* monoclinic AlSe (C2/m), isolated sheet, 5 layers thick: rev-vdW-DF2 EA 3.8 eV